DFT results

formula, space group, method, result
ZnHfO3, C2/m, SevenNet-l3i5+D3(BJ) (machine-learned potential), arithmetic mean of the Voigt and Reuss shear moduli 45.72 GPa; aggregate Young's modulus Y (VRH) 122.6 GPa; largest normal-mode wavenumber at the simulation cell's Brillouin-zone center 690.8 cm⁻¹; Poisson's ratio (Hill) 0.341; aggregate compressional wave velocity VP 4.929 km/s; polycrystalline shear wave velocity 2.424 km/s
tetragonal SrCaScVO6, #82, PBE, ΔEf -2.94 eV/atom